Simulation summary

rev-vdW-DF2//r2SCAN+rVV10 predicts that the reaction ZrH* + F* + SiH4(g) → ZrH2* + SiH3F(g) at a top Zr atom (originally bonded to 6 F; already out on the surface, 6.4 Å from its lattice site) on ZrO2(-111) (monoclinic, fluorinated surface, 18.0 F/nm²) (reconstructed surface, 1.33 nm² cell) (remark: not checked against measurements; includes a rearrangement of the surface; the surface has many rebuilt forms, and lower ones may exist; the surface is metastable, as it has a lower form) has a ΔE of ligand uptake of 0.62 eV.

r2SCAN+rVV10 predicts that the reaction Al(OCH3)* + CH3OH(g) → Al(OCH3)2* + H* (on O) at a top Al atom (originally bonded to 3 O) on adsorbate-free amorphous Al2O3 (A = 1.11 nm² per surface cell) (remark: not checked against measurements; one patch of a glass that a learned potential made) has a ΔE of ligand uptake of -2.03 eV.

ωB97M-V//r2SCAN+rVV10 predicts that the reaction Cd* + F* + SiH4(g) → CdH* + SiH3F(g) at a top Cd atom (originally bonded to 7 F) on CdF2(111) (A = 1.50 nm² per surface cell) (remark: not checked against measurements; a state may be metastable) has a ΔE of ligand uptake of 0.34 eV.

ωB97M-V//r2SCAN+rVV10 predicts that the reaction Sn* + CH3CN(g) → Sn(CH3CN)* at a top Sn atom (originally bonded to 6 F) on SnF4(001) (A = 1.65 nm² per surface cell) (remark: not checked against measurements) has a ΔE of ligand uptake of -0.97 eV.

RPBE//r2SCAN+rVV10 predicts that the reaction Hf(CH3COO)3* + F* + CH3COOH(g) → Hf(CH3COO)4* + HF(g) at a top Hf atom (originally bonded to 6 F) on HfF4(100) (A = 1.52 nm² per surface cell) (remark: not checked against measurements; a state may be metastable) has a ΔE of ligand uptake of 1.86 eV.

rev-vdW-DF2//r2SCAN+rVV10 predicts that the reaction Ni* + F* + H(Me2amd)(g) → Ni(Me2amd)* + HF(g) (Me2amd = N,N'-dimethylacetamidinate) at a top Ni atom (originally bonded to 5 F) on NiF2(110) (A = 1.20 nm² per surface cell) (remark: not checked against measurements; its electronic state is in doubt) has a ΔE of ligand uptake of -1.08 eV.

rev-vdW-DF2//r2SCAN+rVV10 gives the reaction Ga(NMe2)2* + F* + HNMe2(g) → Ga(NMe2)3* + HF(g) at a top Ga atom (originally bonded to 3 N and 3 F) on GaN(0001) with F:Ga(top) = 3:4 (A = 1.40 nm² per surface cell) (remark: not checked against measurements; a state may be metastable; includes a rearrangement of the surface; the polar slab has an unscreened field) a ΔE of ligand uptake of 1.86 eV.

ωB97M-V//r2SCAN+rVV10 gives the reaction Sr(NH2)* + F* + NH3(g) → Sr(NH2)2* + HF(g) at a top Sr atom (originally bonded to 7 F) on SrF2(111) (A = 1.29 nm² per surface cell) (remark: not checked against measurements) a ΔE of ligand uptake of 1.97 eV.